Computed values

Calculations on a surface Si atom (bonded to 3 Si, and to N of the adsorbate; 0.5 Å below the adsorbate-free surface's top heavy atom) beside intact adsorbed MeNH2 on adsorbate-free Si(100) with buckled Si-Si dimers in a p(2×2) arrangement (0.85 nm⁻² coverage) with r2SCAN+rVV10 yield a shortest bond length Si-Si of 2.36 Å, a longest bond length Si-Si of 2.40 Å and a bond length Si-N (to the adsorbate) of 1.93 Å.